* Li4SiGeS6 (Cm): HSE06 (remark: doubtful: it includes the strain energy of another functional's geometry) formation energy referenced to the Imm2 phases of Li2GeS3 and Li2SiS3 -0.861 meV atom⁻¹